rev-vdW-DF2 gives the reaction C2* → 2 C* on Mo/Si-terminated tetragonal MoSi2(110) (remark: this method missed its lab check; a much lower path may exist) an intrinsic activation energy of the surface step, from the adsorbed reactant of 2.20 eV. HSE predicts that a Ti dopant on a Si site adjacent to a C vacancy defect in 4H-CSi (lowest-energy structure taken separately for each charge) (remark: not checked against measurements) has an Ω_rel for q = +1 with E_F at the valence-band maximum of 0.8 Å3, a charge-state +1 relaxation volume, Fermi level pinned to the conduction band edge of 1.2 Å3, a strain derivative of the defect formation energy, dE_f/dε, for biaxial tension in the (001) plane, q = +1, E_F at the VBM of -57 meV/%, a strain sensitivity of the defect formation energy under [100] uniaxial tensile stress, signed minimum over orientations (q = +1, Fermi level at VBM) of -47 meV/% and a max ∂E_form/∂ε for [100] uniaxial stress, tension positive, maximum taken over orientations, charge state q = +1, ε_F = VBM of 27 meV/%. PBE0-D3(BJ)//ωB97X-D3(BJ) gives the product complex of the gas-phase ligand exchange Ir(hfac)(CO)2 + AlCl3 → IrCl(CO)2 + Al(hfac)Cl2 (singlet; hfac: hexafluoroacetylacetonate) (remark: not checked against measurements) a H_rel (298 K, separated reactants as zero) of -146.9 kJ mol⁻¹. r2SCAN on HSE06 geometries gives a Hf dopant on a Zr site adjacent to a Mg dopant on a Zr site in baddeleyite (O2Zr) (charge -1, spin 1/2, about C1 symmetry, nucleus: Zr with 7 O at 2.05 to 2.26 Å, 4.73 Å from the atom with the most spin) (remark: this charge is never the stable one; the isotropic part is numerically unsure by about 3 MHz; the isotropic part lacks core polarization; in a test radical the isotropic part was over 25% off the all-electron value) an isotropic component of the ⁹¹Zr hyperfine tensor of -1.19 MHz. BEEF-vdW on rev-vdW-DF2 geometries gives an ordered monolayer of the phosphonic acid C12H11O3P (R-PO(OH)2 → RPO3H* + ½ H2, R = biphenyl-4-yl) on bare Ir(111) (4.49 molecules per nm², 2 per cell) (remark: this kind of calculation missed its lab check; such changes were mostly too negative) a work function shift ΔΦ on coating of -2.60 eV. rev-vdW-DF2 gives the reaction Ru(cymene)(tmm)* → Ru(cyclo[C(CH(CH3)2)CHCHC(CH2)CHCH])(tmm)* + H* on Ru(0001) precovered with 5.0 O per nm² (1.59 nm² cell, cymene: p-cymene, tmm: trimethylenemethane) (remark: this method missed its lab check on clean surfaces' barriers) an intrinsic activation energy of the surface step, from the adsorbed reactant of 0.51 eV and a transition-state energy relative to that on the clean surface, both referenced to the gas phase of 0.44 eV. HSE predicts that interstitial O near the interface of HfO2/SiO2 on Si(110) (0.9 Å into the amorphous SiO2 from interface 3, the second interface of SiO2 with HfO2, bonded to 1 Hf + 1 O + 1 Si at charge 0, bonded to 1 Hf + 1 Si at charge -2) (remark: one site in one model; shallow levels aren't counted; includes a wider rearrangement of the stack) has a charge state of lowest formation energy over the whole Si band gap of -2 e. r2SCAN ΔSCF predicts that an Al atom (bonded to 1 H at 1.78 Å, 1 O at 1.97 Å and 4 Ti at 2.74 to 2.88 Å; bonded to the added H; in the electrode's outer plane) at interstitial H (0.9 Å outside the electrode's outer plane) in a stack of amorphous HfO2 between Ti3AlC(001) electrodes (remark: atoms' shifts narrowly missed their lab check; one small model of the interface; the stack's own moments are left out) has an Al 2p core-electron binding energy (CEBE) from the Fermi level, with one-line calibration to experiment of 72.82 eV. RPBE//rev-vdW-DF2 gives Si3H8* → SiH3SiH2* + SiH3* on the (110) face of CsCl-type RuSi, Ru/Si-terminated, with an Si precoverage of 14.4 per nm² (0.97 nm² surface supercell) an E_TS relative to the gas-phase reactant of 1.63 eV. HSE gives a Zn dopant on an Al site adjacent to a H interstitial in alpha-Al2O3 (spin-polarized, total moment 1 μB at charge state -1 and 0 μB at charge state -2) (remark: one charge is never the lowest (negative U); the pair isn't bound at some charges; such values missed their lab check) a ΔE_rel at q = -1, initial geometry q = -2 of 1.99 eV, a S (q = -1, from the q = -2 geometry) of 39, an effective phonon energy ħΩ in charge state -1, along the -1/-2 configuration coordinate of 45 meV, a ΔE_rel at q = -2, initial geometry q = -1 of 2.09 eV, a S (q = -2, from the q = -1 geometry) of 37 and an effective phonon energy ħΩ in charge state -2, along the -1/-2 configuration coordinate of 50 meV. B3LYP-D4/C-PCM predicts that the first transition state in the aqueous cleavage of the Zn-O bond of Zn(OH)(H2O)2-OGa(OH)2(H2O) (a cluster model of an oxide of In, Ga, Zn or Sn, such as IGZO or ITO) by HF (3 further explicit waters, etchant at 1 mol/L, a path on which the metal first binds the new group; at this point: Zn-F forms) has an angle between the forming bond and the leaving-group bond of 89 °. rev-vdW-DF2 gives a bilayer of GaSe-type Ga2SSe (S-Ga-Ga-Se from the bottom) on GaSe-type Ga2SSe (Se-Ga-Ga-S from the bottom) in AbbA BccB stacking (sites lettered from the bottom, anions in capitals) (remark: not checked against measurements) an electrostatic potential step Δφ across the slab (vacuum above minus below) of -8.7 mV, a rigid-layer shear mode frequency of 15.3 cm-1, a wavenumber of the rigid-layer breathing mode of 27.2 cm-1 and an avg. ESP at upper-layer atoms minus avg. ESP at lower-layer atoms of -9.4 mV. ωB97X-D3(BJ) gives the product complex formed when MoCl5 exchanges ligands with Al(N(CH3)2)3 in the gas phase, giving Mo(N(CH3)2)Cl4 and Al(N(CH3)2)2Cl (doublet spin state) a r(Al–Cl) for the bond made in the reaction of 2.13 angstrom and a Mayer bond order of the Al–Cl bond formed in the reaction of 1.16. PBE0-D3(BJ)/SMD//B3LYP-D4 predicts that the aqueous oxidation of the Si-H bond of SiH(GeH3)2-H (a cluster model of SiGe) by ClO⁻ (3 further explicit waters, etchant at 1 mol/L, multistep oxidation) (remark: this method missed its lab check) has a G_rel of the reactant complex (RC) at 25 °C, with the infinitely separated reactants set to zero of 32.3 kJ mol⁻¹, an activation free energy from the separated reactants to the first transition state (Si–O bond formation) at 25 °C of 49.6 kJ mol⁻¹, a relative Gibbs energy of the intermediate adduct (25 °C, separated reactants taken as zero) of 42.1 kJ mol⁻¹, a relative Gibbs free energy of transition state 2 vs. separated reactants, H–O bond forming, Si–H and O–Cl bonds breaking, at 25 °C of 78.1 kJ mol⁻¹ and a G(product complex) − G(separated reactants) at 25 °C of -362.3 kJ mol⁻¹. HSE06-D3(BJ)//r2SCAN+rVV10 predicts that the reaction O-Hf(C5H5)(NMe2)2* + H2O → O-Hf(C5H5)(NMe2)(OH)* + HNMe2 (co-reactant's ligand exchange; following O-H* + HfCp(NMe2)3 → O-Hf(C5H5)(NMe2)2* + HNMe2; the grafted Hf is bonded to one O of the surface) on amorphous Ta2O5 with 4.7 OH per nm² (1.27 nm² cell) (remark: r2SCAN+rVV10 missed its lab check on barriers; a higher saddle may lie on the way; a lower path may exist; one patch of a glass that a learned potential made; other bonds change too; the barrier may be largely the molecule's release from another site; the path ends above the lowest product, and the step's own rise may be far lower; the starting surface has a lower form) has an overall energy barrier including desorption (largest rise from any state to a later one) of 1.24 eV. transition-state theory on RPBE with r2SCAN+rVV10's prefactor predicts that Zr_1 on Mg(0001) (remark: the same calculation in r2SCAN+rVV10 missed its lab check on barriers; only a scale, as the barrier is under 3 kT) has a k_hop per path along the easiest direction (T = 100 °C) of 8.4e+10 s⁻¹, a k_hop per path along the easiest direction (T = 250 °C) of 1.8e+11 s⁻¹ and a k_hop per path along the easiest direction (T = 400 °C) of 2.8e+11 s⁻¹. DD-PBE0 on HSE06 geometries gives N on O's site next to interstitial H in cubic Y2O3 in Ia-3 (charge +1, spin 1/2, about C1 symmetry, nucleus: Y with 5 O at 2.19 to 2.34 Å, 1 N at 2.40 Å and 1 H at 2.66 Å, 2.4 Å from the atom with the most spin) (remark: this charge is never the stable one; the isotropic part lacks core polarization) an isotropic part of the ⁸⁹Y hyperfine tensor of 5.00 MHz and an Y-89 axial HFCC b (A∥ = a_iso + 2b) of -0.89 MHz. GGA-PBEsol predicts that a random distribution of Mg on the Ru sublattice of AlRu in Pm-3m (c = 2.8/100 per lattice site, or 6% relative to Ru sites only) has a DOS at E_F of 0.74 states/(eV atom). LAK on r2SCAN geometries predicts that a Zn atom (bonded to 4 O at 1.87 to 2.11 Å) in In-Ga-Zn oxide (amorphous, 2:3:1 metal atomic ratio) (non-defective cell, melt-quench realization 4) (remark: such values missed their lab check; a learned potential made the glass) has a ⁶⁷Zn quadrupole coupling constant (C_Q) of 29.2 MHz. HSE06 on r2SCAN+rVV10 geometries predicts that Cd-substituted ZnO in the layered hexagonal phase, kept flat, with Cd at 8.33% cation-site occupancy (wz (0001) in-plane lattice, ε_∥ = +3%, 1 SQS, Zn44Cd4O48) (remark: not checked against measurements) has a ΔE vs. wurtzite film of 145.5 meV per formula unit. r2SCAN ΔSCF on r2SCAN+rVV10 geometries gives a C atom (in C2H6N; bonded to 3 H and N; C-N 1.43 Å) of reacted ZrCp(NMe2)3 (split into C9H17N2Zr (on Al and N) and C2H6N (on Al)) on pristine AlN(10-10) (adsorbed at an areal density of 0.59/nm²) (remark: not checked against measurements; other products may be lower) a C 1s BE shift vs. C bonded to 3 H and N in ZrCp(NMe2)3(g) of -0.23 eV, an initial-state part of the C 1s shift (relative to C bonded to 3 H and N in gaseous ZrCp(NMe2)3) of 1.07 eV and a final-state contribution to the C 1s core-level binding-energy shift relative to C bonded to 3 H and N in gas-phase ZrCp(NMe2)3 of -1.30 eV. LAK with a full core hole on r2SCAN geometries gives an O atom (neighbours In at 1.99 Å (which has 5 O), In at 2.07 Å (5 O), In at 2.11 Å (5 O)) in a-InZnO (In:Zn = 5:1) (defect-free quenched configuration #2, spectral broadening 1 eV, measured ZnO peak used as the energy calibration standard) (remark: not checked against measurements; a learned potential made the glass) an oxygen K-edge photoabsorption cross section at peak 1 of 4 of 0.84 Mb, an oxygen K-edge photoabsorption cross section at peak 2 of 4 of 0.64 Mb, a σ_peak (O K-edge XAS, peak 3 of 4) of 0.58 Mb and a σ_peak (O K-edge, peak 4 of 4) of 0.41 Mb. DD-PBE0 on r2SCAN geometries gives an extra Au atom in fluorosilicate glass (SiOF) with 7% F (charge 0, mean over cells' lowest sites) (remark: not checked against measurements; the glass is a bond-switching model) a solution energy relative to an isolated Au atom of 0.13 eV. HSE predicts that a Ge vacancy defect in α-quartz GeO2 in P3121 (spin state with total moment 0 μB for defect charge 0 and 1 μB for defect charge -1, metastable form of the defect at charge 0) (remark: it has rearranged away from the named sites; one charge is never the lowest (negative U)) has a (0/1-) thermodynamic transition level above the valence band edge of 3.51 eV and a (0/1-) thermodynamic transition level below the conduction band edge of 2.07 eV. r²SCAN predicts that a Hf dopant on an Al site adjacent to a N dopant on an O site in rhombohedral perovskite AlLaO3 (q = +2) (remark: such values missed their lab check) has an initial-state O 1s BE shift vs. pristine bulk (one atom, 2.2 Å from defect center) of 0.48 eV, an initial-state O 1s BE shift vs. the perfect crystal (avg. of 2 atoms, 2.3 Å from defect center) of 0.62 eV, an initial-state O 1s BE shift vs. pristine bulk (one atom, 2.4 Å from defect center) of 0.74 eV, an initial-state O 1s BE shift vs. pristine bulk (one atom, 2.5 Å from defect center) of 2.70 eV, an initial-state O 1s BE shift vs. pristine bulk (one atom, 3.1 Å from defect center) of 0.71 eV and an initial-state O 1s BE shift vs. pristine bulk (one atom, 3.3 Å from defect center) of 0.10 eV. binary-encounter-Bethe (BEB) theory on G0W0 levels//ωB97X-D3(BJ) gives gaseous IrCl4 (name: iridium tetrachloride) (remark: not checked against measurements) a peak value of the total electron ionisation cross-section Q_ion of 19.3 Å² and an energy of the electron-impact ionisation cross-section maximum of 70 eV. r2SCAN with half a core hole gives an O atom (neighbours In at 2.16 Å (which has 5 O), In at 2.17 Å (5 O), In at 2.21 Å (5 O), In at 2.22 Å (6 O)) in amorphous-phase In2O3 (defect-free quenched configuration #6, spectral broadening 1 eV, measured ZnO peak used as the energy calibration standard) (remark: such values missed their lab check; a learned potential made the glass) an O K-edge onset energy (σ = 0.25 Mb) of 531.69 eV, a normalized first moment of the O K-edge XAS spectrum over 528–548 eV of 538.16 eV, an O K-edge NEXAFS peak position (1st of 4) of 533.8 eV, an O K-edge absorption peak energy (2nd of 4 peaks) of 536.4 eV, an O K-edge XANES peak position (peak 3 of 4) of 538.7 eV and a photon energy of the 4th of 4 absorption maxima at the oxygen K edge of 543.5 eV. r²SCAN predicts that cleavage fracture on a (100) plane decorated with Mn_Ti substitutional defects in NTi in Fm-3m (areal density of Mn 2.79 per nm² (1 every 4 planar primitive cells), neutral cell, cut across a 2.12 Å interlayer gap, mixed Ti/N termination on each face) has a largest magnetic moment on any atom after rigid separation by 2.2 Å of 3.92 μ_B and a largest magnetic moment on any atom after complete rigid separation of 3.93 μ_B. r2SCAN-D4//ωB97X-D3(BJ) gives the gas-phase dissociative ionization e⁻ + GaCl2(hfac) → GaCl(hfac) + Cl⁺ + 2 e⁻ (hfac: hexafluoroacetylacetonato) (remark: not checked against measurements) a 0 K thermochemical threshold energy of 17.36 eV. r²SCAN gives an O atom (neighbours Zn at 1.97 Å (which has 4 O), Zn at 2.05 Å (4 O), Zn at 2.07 Å (4 O), In at 2.18 Å (3 O); 2.74 Å from the defect) at an O vacancy with one H 2.7 Å away (charge 0; as H on metal; the missing O was bonded to 1 In and 2 Zn; the metals nearest to the vacant site are In at 1.7 Å, Zn at 2.2 Å, Zn at 2.5 Å, Zn at 2.6 Å and Zn at 3.1 Å) in amorphous In-Zn oxide (In:Zn = 1:5) (remark: a learned potential made the glass; this form is never the stable one in HSE06) a s-like net spin within the atom's PAW radius of 0.003 electrons and a p-projected spin density integrated over the atomic PAW sphere of 0.070 electrons. r²SCAN predicts that an O atom (bonded to 2 In and 2 Zn; 2.54 Å from the defect) at interstitial H (charge +1; as a hydroxyl; nearest metals Zn at 2.4 Å, Zn at 2.5 Å, Zn at 2.5 Å, In at 2.6 Å and In at 2.7 Å) in amorphous In-Ga-Zn oxide (In:Ga:Zn = 5:1:3) (remark: such values missed their lab check; a learned potential made the glass; the structure isn't a minimum in HSE06; includes a lasting rearrangement of the glass) has a ¹⁷O NMR quadrupolar coupling parameter C_Q of 2.70 MHz and a quadrupolar asymmetry of 0.41. PBE0-D3(BJ)/SMD//B3LYP-D4 gives the wet-etch step in which HF in water breaks the Y-O bond of the Y2O3 cluster model YCl2(H2O)-OY(OH)2(H2O) (1 M etchant, 3 extra explicit solvent waters, competing path to the lowest found, bond from metal to incoming group forms first) (remark: this method missed its lab check; the metal has fewer neighbors than in many solids, so may react far more easily than its film; the metal may hold too few waters; ωB97M-V's barriers on metals are below measured ones; forms with a further bridge, which can be much lower, were left out) a free energy of activation ΔG_act (25 °C, max. rise from reactants or any prior minimum) of 46.6 kJ mol⁻¹.